- hawleyite (CdS), interstitial P (Pᵢ): DD-RSH-CAM (remark: the guest may have taken a host atom's site) distance from the P atom to its nearest neighbour, S (charge -1) 2.09 Å
- rhombohedral MoS₂, P substituting for Mo (PMo): r2SCAN+rVV10 distance from the P atom to its nearest neighbour, S (charge 0) 2.20 Å, displacement of the P atom from the lattice site (charge 0) 0.64 Å, distance from the P atom to its nearest neighbour, S (charge -1) 2.21 Å, displacement of the P atom from the lattice site (charge -1) 0.61 Å